Calculations on an interstitial Re atom in c-elemental silicon (charge -1, spin 1, about Td symmetry, nucleus: Si with 4 Si at 2.31 to 2.35 Å, 4.76 Å from the atom with the most spin, mean of 4 alike) with DD-PBE0 on HSE06 geometries (remark: sensitive to the k-mesh; the isotropic part lacks core polarization) yield an isotropic ²⁹Si hyperfine parameter A_iso of 5.65 MHz and a ²⁹Si anisotropic HFCC A_aniso (A∥ = A_iso + 2A_aniso) of 0.27 MHz.

Calculations on a complex of a Si-on-C antisite and an interstitial H atom in 4H-carborundum (space group P6₃mc, No. 186) (4H polytype, charge 0, spin 1/2, on the hexagonal site of C, about Cs symmetry, nucleus: Si with 1 H at 1.84 Å, 3 C at 1.87 to 1.88 Å and 1 Si at 2.18 Å, 1.84 Å from the atom with the most spin) with r2SCAN on HSE06 geometries (remark: this charge is never the stable one; the isotropic part lacks core polarization) yield an isotropic ²⁹Si hyperfine parameter A_iso of -118 MHz and a ²⁹Si anisotropic HFCC A_aniso (A∥ = A_iso + 2A_aniso) of -10.9 MHz.

Calculations on an interstitial Pt atom in α-quartz silicon(IV) oxide (charge +1, spin 1/2, about C2 symmetry, nucleus: Si with 4 O at 1.60 to 1.64 Å, 3.28 Å from the atom with the most spin, mean of 2 alike) with r2SCAN on HSE06 geometries (remark: the isotropic part lacks core polarization) yield an isotropic ²⁹Si hyperfine parameter A_iso of 2.42 MHz and a ²⁹Si anisotropic HFCC A_aniso (A∥ = A_iso + 2A_aniso) of -0.34 MHz.

With PBEsol on HSE06 geometries, we obtain for a Ge substitutional on N in beta-trisilicon tetranitride (charge 0, spin 1/2, on the N site with 3 Si at a mean 1.73 Å, about C3h symmetry, nucleus: Si with 3 N at 1.71 to 1.73 Å and 1 Ge at 2.14 Å, 2.14 Å from the atom with the most spin, mean of 3 alike) (remark: this charge is never the stable one; the isotropic part lacks core polarization) an isotropic ²⁹Si hyperfine parameter A_iso of 22.2 MHz and a ²⁹Si anisotropic HFCC A_aniso (A∥ = A_iso + 2A_aniso) of 1.33 MHz.

With r2SCAN on HSE06 geometries, we obtain for an interstitial Fe atom in zinc-blende SiGe (an ordered alloy, charge +1, spin 3/2, about C3v symmetry, nucleus: Si with 4 Ge at 2.38 to 2.44 Å and 1 Fe at 2.50 Å, 2.5 Å from the atom with the most spin) (remark: the isotropic part lacks core polarization) an isotropic ²⁹Si hyperfine parameter A_iso of 2.79 MHz and a ²⁹Si anisotropic HFCC A_aniso (A∥ = A_iso + 2A_aniso) of 1.17 MHz.

With DD-PBE0 on HSE06 geometries, we obtain for a Si-on-Hf antisite in zircon-type hafnium(IV) silicate (charge +2, spin 1, about C1 symmetry, nucleus: Si with 4 O at 1.60 to 1.72 Å, 1.72 Å from the atom with the most spin) (remark: a lower, rearranged state exists; the isotropic part lacks core polarization) an isotropic ²⁹Si hyperfine parameter A_iso of 14.8 MHz and a ²⁹Si anisotropic HFCC A_aniso (A∥ = A_iso + 2A_aniso) of -0.48 MHz.

Calculations on a N vacancy in sinoite (disilicon dinitride oxide) (charge 0, spin 1/2, about C1 symmetry, nucleus: Si with 1 O at 1.62 Å and 3 N at 1.72 to 1.73 Å, 3.04 Å from the atom with the most spin) with r2SCAN on HSE06 geometries (remark: a lower, rearranged state exists; the state is in doubt; the isotropic part lacks core polarization) yield an isotropic ²⁹Si hyperfine parameter A_iso of -28.2 MHz and a ²⁹Si anisotropic HFCC A_aniso (A∥ = A_iso + 2A_aniso) of -1.85 MHz.